{"compound": "trigonal MgP2Zn2", "space_group": "P-3m1", "method": "DFT-HSE06", "stiffness matrix element C13 [GPa]": 34.79, "stiffness matrix element C33 [GPa]": 139.6, "stiffness matrix element C44 [GPa]": 30.50, "Hill-averaged Poisson ratio": 0.272, "speed of sound (longitudinal, polycrystalline) [km/s]": 5.691, "shear sound speed (polycrystalline) [km/s]": 3.185}
{"compound": "Mg3ZnTi2O8", "space_group": "R-3m", "method": "DFT-PBEsol", "stiffness matrix element C13 [GPa]": 107.5, "stiffness matrix element C33 [GPa]": 278.3, "stiffness matrix element C44 [GPa]": 69.57, "Hill-averaged Poisson ratio": 0.301, "speed of sound (longitudinal, polycrystalline) [km/s]": 8.081, "shear sound speed (polycrystalline) [km/s]": 4.314}
{"compound": "tetragonal F4In2Pb", "space_group": "I4/mmm", "method": "r2SCAN+rVV10", "stiffness matrix element C13 [GPa]": 21.53, "stiffness matrix element C33 [GPa]": 42.80, "stiffness matrix element C44 [GPa]": 21.52, "Hill-averaged Poisson ratio": 0.277}
{"compound": "tetragonal Ag2AlGaS4", "space_group": "I-4", "method": "DFT-PBEsol", "stiffness matrix element C13 [GPa]": 63.84, "stiffness matrix element C33 [GPa]": 86.93, "stiffness matrix element C44 [GPa]": 26.28, "Hill-averaged Poisson ratio": 0.367, "speed of sound (longitudinal, polycrystalline) [km/s]": 4.823, "shear sound speed (polycrystalline) [km/s]": 2.211}
{"compound": "La2GaTe", "space_group": "P4/mmm", "method": "DFT-PBEsol", "stiffness matrix element C13 [GPa]": 13.68, "stiffness matrix element C33 [GPa]": 145.8, "stiffness matrix element C44 [GPa]": 14.48, "intraband plasma frequency ω_p (isotropic average) [eV]": 3.184, "intraband plasma energy for polarisation parallel to the basal plane [eV]": 2.985, "c-axis Drude plasma frequency [eV]": 3.548}
{"compound": "tetragonal H4PtSr2", "space_group": "I4/mmm", "method": "vdW-DF3-opt1", "stiffness matrix element C13 [GPa]": 27.91, "stiffness matrix element C33 [GPa]": 90.31, "stiffness matrix element C44 [GPa]": 21.37, "Hill-averaged Poisson ratio": 0.267, "speed of sound (longitudinal, polycrystalline) [km/s]": 3.664, "shear sound speed (polycrystalline) [km/s]": 2.065}
{"compound": "tetragonal InIr2Ti", "space_group": "P4/mmm", "method": "DFT-PBEsol", "stiffness matrix element C13 [GPa]": 180.8, "stiffness matrix element C33 [GPa]": 348.8, "stiffness matrix element C44 [GPa]": 95.09, "intraband plasma frequency ω_p (isotropic average) [eV]": 4.087, "intraband plasma energy for polarisation parallel to the basal plane [eV]": 2.058, "c-axis Drude plasma frequency [eV]": 6.452}
{"compound": "tetragonal Al2GaZr", "space_group": "I4/mmm", "method": "DFT (LDA)", "stiffness matrix element C13 [GPa]": 45.89, "stiffness matrix element C33 [GPa]": 219.0, "stiffness matrix element C44 [GPa]": 90.25, "Hill-averaged Poisson ratio": 0.196, "speed of sound (longitudinal, polycrystalline) [km/s]": 6.581, "shear sound speed (polycrystalline) [km/s]": 4.049}
{"compound": "trigonal BeMg2Te6Zn3", "space_group": "P3m1", "method": "DFT-PBEsol", "stiffness matrix element C13 [GPa]": 28.19, "stiffness matrix element C33 [GPa]": 88.34, "stiffness matrix element C44 [GPa]": 15.21, "Hill-averaged Poisson ratio": 0.316, "speed of sound (longitudinal, polycrystalline) [km/s]": 3.795, "shear sound speed (polycrystalline) [km/s]": 1.967}
{"compound": "tetragonal BeHgS4Zn2", "space_group": "I-42m", "method": "DFT-PBEsol", "stiffness matrix element C13 [GPa]": 62.79, "stiffness matrix element C33 [GPa]": 101.0, "stiffness matrix element C44 [GPa]": 45.94, "Hill-averaged Poisson ratio": 0.307, "speed of sound (longitudinal, polycrystalline) [km/s]": 4.921, "shear sound speed (polycrystalline) [km/s]": 2.596}
{"compound": "tetragonal ordered Ga0.8Al0.2Sb", "space_group": "I-4", "method": "DFT-PBEsol", "stiffness matrix element C13 [GPa]": 37.86, "stiffness matrix element C33 [GPa]": 81.43, "stiffness matrix element C44 [GPa]": 39.12, "Hill-averaged Poisson ratio": 0.253, "empirical-model Hv [GPa]": 4.669, "speed of sound (longitudinal, polycrystalline) [km/s]": 4.202}
{"compound": "rhombohedral BiNaS2", "space_group": "R3m", "method": "DFT-PBEsol", "stiffness matrix element C13 [GPa]": 21.10, "stiffness matrix element C33 [GPa]": 79.09, "stiffness matrix element C44 [GPa]": 9.62, "Hill-averaged Poisson ratio": 0.314, "speed of sound (longitudinal, polycrystalline) [km/s]": 3.629, "shear sound speed (polycrystalline) [km/s]": 1.890}